Simulation summary

crystal & space group & case & functional & remark & result \\
\hline
φ-In$_{2}$Ag & - & Li dopant on an In site, 1 in 16 & r²SCAN+rVV10 & - & DOS near E$_{F}$ (about ±0.4 eV) 0.361 states/eV per atom \\
Li2OsCl6 & R-3 & - & rVV10 & - & DOS near E$_{F}$ (about ±0.4 eV) 0.436 states/eV per atom; spin polarization around the Fermi energy -90.42 %; largest atomic spin magnetic moment 1.270 μ_B \\
In$_{2}$BaSb & P4mm, no. 99 & neutral Sb on the In site, 32-atom cell & DFT-HSE06 & - & DOS near E$_{F}$ (about ±0.4 eV) 0.268 states/eV per atom \\
IrO$_{2}$ & P4$_{2}$/mnm, no. 136 & - & vdW-DF3-opt2 & - & DOS near E$_{F}$ (about ±0.4 eV) 0.482 states/eV per atom \\
GaRuMg$_{2}$ & P6$_{3}$/mmc, no. 194 & - & DFT-r2SCAN & - & DOS near E$_{F}$ (about ±0.4 eV) 0.508 states/eV per atom \\
B20 NiSi & P213 & V substituting for Si, 1 in 16 & DFT-PBEsol & - & DOS near E$_{F}$ (about ±0.4 eV) 0.470 states/eV per atom \\
Cr$_{2}$Ta & Fd$\bar{3}$m, no. 227 & Na dopant on a Ta site, 1 in 8 & DFT (LDA) & - & DOS near E$_{F}$ (about ±0.4 eV) 0.830 states/eV per atom \\
C15 NbCr2 & Fd-3m & Al substituting for Nb, 1 in 8 & DFT-HSE06 & - & DOS near E$_{F}$ (about ±0.4 eV) 0.516 states/eV per atom \\
CoNi6Sb & P4/mmm & - & DFT-PBEsol & - & DOS near E$_{F}$ (about ±0.4 eV) 1.182 states/eV per atom; spin polarization around the Fermi energy -55.58 %; largest atomic spin magnetic moment 1.830 μ_B \\
Fr$_{3}$As & P6$_{3}$/mmc, no. 194 & neutral H interstitial defect, 24-atom cell & r²SCAN+D4 & doubtful & DOS near E$_{F}$ (about ±0.4 eV) 0.920 states/eV per atom \\
CaLa6Te8 & I4/mmm & - & DFT (LDA) & doubtful & DOS near E$_{F}$ (about ±0.4 eV) 0.504 states/eV per atom \\
Ge$_{4}$C & R$\bar{3}$m, no. 166 & Al dopant on a Ge site (site 3 of 4), 1 in 24 & GFN1-xTB (tight binding) & - & DOS near E$_{F}$ (about ±0.4 eV) 0.105 states/eV per atom \\